Simulation summary

We ran DFT-r2SCAN on Cs<sub>2</sub>BeO<sub>2</sub> (P2<sub>1</sub>/c) and found that its atomic volume is 22.2 Å³ per atom.

When Ta3Mo2Os (Cmmm) is calculated with DFT-r2SCAN, the atomic volume is 16.4 Å³ per atom.